Crystal; Space group; System; Method; Remark; Result
SnTi₃Y₄O₁₄; R3̄m, rhombohedral; -; DFT (PBEsol); doubtful; orientationally averaged effective hole mass (harmonic average) 1.103 m_0
Bi₃SbTe₆; Pm, monoclinic; -; r2SCAN+D3(BJ); -; orientationally averaged effective hole mass (harmonic average) 0.155 m_0
In₆Se₅S; Cm, monoclinic; 2D sheet, 2 layers; PBE+D3(BJ); -; orientationally averaged effective hole mass (harmonic average) 2.223 m_0
ReK₂ICl₅; I4mm, tetragonal; -; DFT (PBE); doubtful; "orientationally averaged effective hole mass (harmonic average) 1.810 m_0; max. atomic spin moment m_s 2.198 Bohr magnetons"
GaYO₃; R3̄c, rhombohedral; -; DFT (PBEsol); -; "orientationally averaged effective hole mass (harmonic average) 1.253 m_0; highest phonon frequency at q = 0 for the cell used in the calculation 705.2 cm⁻¹"
BiSbI6; R3; -; PBE+D3(BJ); -; "orientationally averaged effective hole mass (harmonic average) 1.352 m_0; arithmetic mean of the Voigt and Reuss shear moduli 6.98 GPa; Young's modulus (Voigt–Reuss–Hill average) 17.50 GPa; highest phonon frequency at q = 0 for the cell used in the calculation 151.3 cm⁻¹; alloy formation enthalpy from the R3̄ parent compounds BiI₃ and SbI₃ 0.328 meV atom⁻¹; Hill-averaged Poisson ratio 0.254"
HfSSe; P2/m, monoclinic; 2D sheet, 2 layers; r2SCAN+D3(BJ); -; orientationally averaged effective hole mass (harmonic average) 0.209 m_0
GaInZn₂Sc₂O₈; Cm, monoclinic; -; r2SCAN meta-GGA; -; "orientationally averaged effective hole mass (harmonic average) 1.969 m_0; alloy formation enthalpy from the R3m parent compounds ScZnInO₄ and ScZnGaO₄ -4.818 meV atom⁻¹"
Al₂Ag₂SeS₃; C2, monoclinic; -; DFT (PBEsol); -; "orientationally averaged effective hole mass (harmonic average) 0.544 m_0; alloy formation enthalpy from the I4̄2d parent compounds AgAlSe₂ and AgAlS₂ 3.235 meV atom⁻¹"
Al2SeS; -; sheet; r2SCAN meta-GGA; doubtful; orientationally averaged effective hole mass (harmonic average) 2.888 m_0
2H-molybdenum(IV) telluride; P6₃/mmc, hexagonal; -; rev-vdW-DF2; -; orientationally averaged effective hole mass (harmonic average) 1.452 m_0
Al₄As₃P; P4̄3m, cubic; -; PBEsol+D3(BJ); -; orientationally averaged effective hole mass (harmonic average) 0.243 m_0